Computed values

Q: What does PET-OMat-S (machine-learned potential) give for Ga2InN3 (I-4m2)?
A: The min. optical phonon freq. at Γ (imag. as negative) is 123.8 cm^-1.